L12 Pt3Sc (Pm-3m)
functional: r²SCAN
√⟨u²⟩ per Cartesian component for Sc at 298 K: 0.067 Å
√⟨u²⟩ per Cartesian component for Pt at 298 K: 0.061 Å

CuLa3SiSe7 (P6_3)
functional: r²SCAN+rVV10
√⟨u²⟩ per Cartesian component for La at 298 K: 0.090 Å
√⟨u²⟩ per Cartesian component for Cu at 298 K: 0.123 Å
√⟨u²⟩ per Cartesian component for Si at 298 K: 0.089 Å
√⟨u²⟩ per Cartesian component for Se at 298 K: 0.093 Å

rubidium tetrafluoroaurate(III) (I4/mcm)
functional: r²SCAN
√⟨u²⟩ per Cartesian component for Rb at 298 K: 0.160 Å
√⟨u²⟩ per Cartesian component for Au at 298 K: 0.144 Å
√⟨u²⟩ per Cartesian component for F at 298 K: 0.232 Å

AgSbP2S6 (P-1)
functional: r²SCAN+rVV10
√⟨u²⟩ per Cartesian component for Ag at 298 K: 0.232 Å
√⟨u²⟩ per Cartesian component for Sb at 298 K: 0.129 Å
√⟨u²⟩ per Cartesian component for P at 298 K: 0.106 Å
√⟨u²⟩ per Cartesian component for S at 298 K: 0.125 Å

GaZr4C2 (Cmcm)
functional: r²SCAN
√⟨u²⟩ per Cartesian component for Zr at 298 K: 0.060 Å
√⟨u²⟩ per Cartesian component for Ga at 298 K: 0.074 Å
√⟨u²⟩ per Cartesian component for C at 298 K: 0.068 Å

Sb2(PO4)3 (R-3)
functional: r²SCAN
√⟨u²⟩ per Cartesian component for Sb at 298 K: 0.077 Å
√⟨u²⟩ per Cartesian component for P at 298 K: 0.083 Å
√⟨u²⟩ per Cartesian component for O at 298 K: 0.120 Å

teepleite (Na2BO4H4Cl)
functional: r²SCAN
√⟨u²⟩ per Cartesian component for Na at 298 K: 0.126 Å
√⟨u²⟩ per Cartesian component for H at 298 K: 0.174 Å
√⟨u²⟩ per Cartesian component for B at 298 K: 0.100 Å
√⟨u²⟩ per Cartesian component for O at 298 K: 0.117 Å
√⟨u²⟩ per Cartesian component for Cl at 298 K: 0.117 Å

Ca4PtO6 (R-3c)
functional: r²SCAN
√⟨u²⟩ per Cartesian component for Ca at 298 K: 0.081 Å
√⟨u²⟩ per Cartesian component for Pt at 298 K: 0.055 Å
√⟨u²⟩ per Cartesian component for O at 298 K: 0.087 Å